DFT results

[vdW-DF-C09] Sb3GaS4Te2 [Cm]: volume = 25.1 Å³/atom